Simulation summary

crystal; symmetry; method; saturation magnetization [T]; electron spin polarisation at ε_F [%]
FeIrTe4; P21/c, No. 14; DFT-r2SCAN; 0.24; 34